Simulation summary

Task: estimate the r2SCAN+rVV10 result for MgBe2N2 (P-3m1).
Answer: density 3.10 g/cm³ and cohesive energy 5.10 eV/atom

Q: What does r2SCAN+rVV10 give for ThTeS (#189)?
A: The density is 8.29 g/cm³, the energy above competing phases is 72 meV/atom and the cohesive energy is 5.88 eV/atom.